First-principles data

Pt2AuCu in P4/mmm | DFT-r2SCAN | electronic density of states near the Fermi level (within about 0.2 eV): 0.828 states/eV per atom | mean magnitude of the group velocity on the Fermi surface: 4.543 10⁵ m/s | unscreened plasma energy averaged over polarisation directions: 6.867 eV | ab-plane unscreened plasma frequency: 7.180 eV | ħω_p,c: 6.194 eV | ρ_0λ averaged over transport directions: 7.770 10⁻¹⁶ Ω m²